Calculated properties

* trigonal Ga2Cu3 [P-3m1]: DFT-r2SCAN E_form -0.08 eV/atom
* orthorhombic In2AlCu3Y3 [Ama2]: DFT-r2SCAN E_form -0.50 eV/atom
* orthorhombic Ti3HfN2 [Imma]: SevenNet-l3i5 (machine-learned potential) E_form -1.32 eV/atom
* tetragonal CuAg9 [P4/m]: DFT-PBEsol E_form 0.03 eV/atom
* monoclinic GaCuBeSe3 [Cc]: MACE-MPA-0+D3(BJ) (machine-learned potential) E_form -0.55 eV/atom
* rhombohedral Ga4PtRu3 [R-3m]: DFT (LDA) (remark: doubtful: it includes the strain energy of another functional's geometry) E_form -0.41 eV/atom
* triclinic NbMn2NiO6 [P1]: r²SCAN+rVV10 E_form -2.19 eV/atom
* monoclinic Ge2ZrTiO6 [Pm]: LAK (remark: doubtful: it includes the strain energy of another functional's geometry) E_form -2.57 eV/atom
* orthorhombic MoTaNb2Se8 [Pmm2]: SCAN (remark: doubtful: it includes the strain energy of another functional's geometry) E_form -0.82 eV/atom
* Sr2SI2 [P-3m1]: r²SCAN+D3(BJ) E_form -2.30 eV/atom
* trigonal Al3GaP3As [P3m1]: DFT-HSE06 E_form -0.64 eV/atom
* Sr4Hg3Ga [Pmm2]: rVV10 (remark: doubtful: it includes the strain energy of another functional's geometry) E_form -0.47 eV/atom